Tl2SeBr4 (space group I4/mmm) by HSEsol → static dielectric constant ε0 15.4
Li3Nb3TeO12 (space group R3) by DFT (r2SCAN) → static dielectric constant ε0 44.3